Computed values

crystal  case  functional  remark  result
clean Ru(0001)  band of the C-H stretch of CH3 bonded to N (the 4th highest in wavenumber of 4 such; one mode per cell) at the reacting site after the step Ti(NMe2)4 → Ti(NMe2)3* + NMe2*, 1.0 nm² cell  rev-vdW-DF2  not checked against measurements; the product may have lower forms  out-of-plane IR intensity per cell 0.5 km/mol
amorphous HfO₂ bearing 6.7 OH groups per square nanometer  Si atom (bonded to 2 Cl, and to O of the surface) of intact adsorbed SiCl2, coverage 0.84 per nm²  r2SCAN on r2SCAN+rVV10 geometries  one small patch, and a learned potential made the glass; a bond of the surface opens  ground-state q_Bader(Si) 1.67 e; final-state partial charge on Si from Bader analysis, including the charge of the core hole 1.60 e; Bader electron gain ΔN of the adsorbate in response to core ionization (overestimates the transferred charge) 0.40
rutile TiO₂ supercell (16 formula units) containing 2 interstitial H plus 1 Pb substituting for Ti  lowest arrangement found, stress-free, space group P1, the ideal rutile cell's axes a ≤ b  LDA  the same calculation in PBEsol on the r2SCAN+rVV10 structure missed its lab check; the rutile cell can't hold a distortion that may lower it; the gap is narrow, which makes responses unsure  optical relative permittivity parallel to a 7.59; ε^∞_bb 7.72; optical permittivity ε∞ along c 8.51
gaseous Nb(iPr)F4⁺  doublet, cation of: tetrafluoro(isopropyl)niobium  ωB97X-D3(BJ)  -  stockholder (Hirshfeld) charge on Nb 1.26 e; sum of Hirshfeld atomic charges over the isopropyl group 0.34 e; Hirshfeld charge on each F atom -0.15 e; Hirshfeld spin population on the Nb atom 0.17; Hirshfeld spin population on the iPr ligand 0.77; Hirshfeld spin population per F atom 0.01
α-cristobalite SiO₂(101) with a single-silanol density of 4.9 nm⁻²  reaction O-H* + POCl3 → O-POCl2* + HCl (first ligand exchange), 1.63 nm² cell  transition-state theory on rev-vdW-DF2//r2SCAN+rVV10  r2SCAN+rVV10 missed its lab check on barriers  base-10 logarithm of the forward reaction rate (s⁻¹ per vacant site) for the gaseous reactant at 1 Torr and 100 °C -12.4; base-10 logarithm of the forward reaction rate (s⁻¹ per vacant site) for the gaseous reactant at 1 Torr and 200 °C -9.8; base-10 logarithm of the forward reaction rate (s⁻¹ per vacant site) for the gaseous reactant at 1 Torr and 300 °C -8.1; base-10 logarithm of the forward reaction rate (s⁻¹ per vacant site) for the gaseous reactant at 1 Torr and 400 °C -6.9; decadic logarithm of the unimolecular rate constant (s⁻¹) for reaction of the adsorbed complex at 100 °C -7.9; decadic logarithm of the unimolecular rate constant (s⁻¹) for reaction of the adsorbed complex at 200 °C -3.8
a free-standing (001) film of 6 cation layers cut from monoclinic (P21/c) Hf0.5Zr0.5O2  Hf and Zr in alternate planes, 2×1 cell, bare, doped with 1 N for O and 1 F for O per 53 Å² cell, dopants in the middle layers  PBEsol on r2SCAN+rVV10 geometries  not checked against measurements  E_sol(N), HF and NH₃ consumed, H₂O released 1.707 eV per N
Al₂O₃(0001) (α phase, clean surface)  etch step PF3(g) → F (on 1 Al) + PF2 (on 1 Al and 1 O), with the surface's Al-O parted (PF3 breaking its P-F bond), 1.37 nm² cell  HSE06-D3(BJ)//r2SCAN+rVV10  -  calculated energy gap Eg of the thin slab with its surface states prior to the reaction 6.16 eV; E_HOMO − E_vac of the slab before reaction -7.43 eV; lowest unoccupied level of the slab relative to the vacuum level before reaction -1.28 eV; calculated band gap of the thin slab at the transition state, including surface states 5.11 eV; calculated Eg of the thin slab with adsorbed products, surface states included 6.18 eV
zircon-type ZrSiO₄  F–vacancy defect pair (F_O–V_O), charge 0, spin 1/2, about Cs symmetry, nucleus: O with 1 Si at 1.63 Å and 2 Zr at 2.14 to 2.26 Å, 3.05 Å from the atom with the most spin, mean of 2 alike  PBEsol on HSE06 geometries  this charge is never the stable one  ¹⁷O isotropic hyperfine coupling constant -21.8 MHz; uniaxial hyperfine constant b of the oxygen-17 nucleus (A∥ = a + 2b) -4.83 MHz; atomic spin population (Voronoi partitioning) 0.046 electrons